Calculated properties

Calculations on the bcc W(110) / 12.3 Si atoms per nm² / bcc W(110) junction (listed from the bottom up, close-packed rows parallel) with DFT-PBEsol (remark: the same calculation in r2SCAN missed its lab check; an idealized interface) yield a lowest work of separation over all cuts of 4.19 J m⁻².
Calculations on the Mo/N/Mo sandwich with bcc (110) leads and an N coverage of 12.5 atoms/nm² (stack given from the bottom upwards, close-packed rows aligned) with DFT (r2SCAN) (remark: this method missed its lab check; an idealized interface) yield a lowest work of separation over all cuts of 3.22 J m⁻².